{"compound": "rhombohedral AgBiP2Se6", "space_group": "#148", "method": "DFT (PBE)", "formation enthalpy [eV per atom]": -0.20}